Computed values

[HSE] orthorhombic ordered ZnSe0.4Te0.6 (100) surface [Imm2], 4.2 Å thick: calculated smallest direct gap = 3.309 eV
[GGA-PBEsol] orthorhombic Al2PdTi3 [Cmmm]: volume = 15.4 Å³ per atom
[HSE] Y8BTe4S3 [R-3m], C substituting for S, 1 in 6: substitution energy = 3.30 eV
[HSE] Fr2AgAuCl6 [I4/mmm], (100) surface, 10.9 Å film: calculated smallest direct gap = 2.281 eV